{"formula": "pyrite-type CoPS", "xc": "r2SCAN", "modulus of elasticity in shear [GPa]": 139.4, "elastic modulus [GPa]": 324}
{"formula": "PbS", "sg": "P-62m, #189", "xc": "PBE", "mass density [g/cc]": 4.04, "energy above the lowest-energy combination of other phases [meV per atom]": 162, "cohesion energy [eV/atom]": 3.39, "observed": "PbS (Fm-3m): cohesive energy = 574.2 kJ/mol (298.15 K, atomisation enthalpy at 298 K); PbS (cubic, Fm-3m): density = 7500 kg/m³ (299 K)"}
{"formula": "Th2P2Te", "sg": "P-3m1, #164", "xc": "HSE06", "calculated E_gap [eV]": 1.03}
{"formula": "ZnFe4S5", "sg": "P4/n, #85", "xc": "r2SCAN", "formation energy per atom [eV/atom]": -0.53}
{"formula": "PbSbO2I", "sg": "Cmcm, #63", "xc": "r²SCAN+rVV10", "average volume per atom [Å³ per atom]": 21.6}
{"formula": "LiMgBN2", "sg": "I-4m2", "xc": "r²SCANh", "calculated smallest direct gap [eV]": 4.57, "mass density [g/cc]": 1.86, "energy above the lowest-energy combination of other phases [meV per atom]": -16, "observed": "LiMgBN2 (tetragonal): density = 1.81 g/cm³ (X-ray density)"}
{"formula": "Cs4CrSiP4", "sg": "P2/m, #10", "xc": "r²SCAN+rVV10", "site magnetic moment (max.) [μB]": 1.93, "μ_0M_s [T]": 0.00, "FM stabilisation energy against the most favourable competing order [meV per magnetic atom]": -20}
{"formula": "double perovskite Sr2CoIrO6", "sg": "I4/m, #87", "xc": "r2SCAN", "formation energy per atom [eV/atom]": -1.96}
{"formula": "Ni2TiO4", "sg": "Cmmm", "xc": "r²SCAN+U", "average volume per atom [Å³ per atom]": 10.5}
{"formula": "NiCoFe4O8", "sg": "C2/m", "case": "transition: Curie", "xc": "r²SCAN+U fit to orders", "paramagnetic Curie temperature θp by total-energy mapping of magnetic orders [K]": -868, "magnon band width W_mag (fit to spin configurations) [meV]": 135}
{"formula": "LaCuMgSeS2", "sg": "Cmcm, #63", "xc": "r²SCAN+rVV10", "average volume per atom [Å³ per atom]": 20.2}
{"formula": "Mn2PN3", "sg": "P3_1, #144", "xc": "r²SCAN+rVV10", "site magnetic moment (max.) [μB]": 3.98, "μ_0M_s [T]": 1.72}